GGA-PBEsol run on K3Au2Br (space group P4/mmm, #123) (remark: without LO-TO splitting) finished: highest-frequency Γ mode without LO–TO splitting = 148 1/cm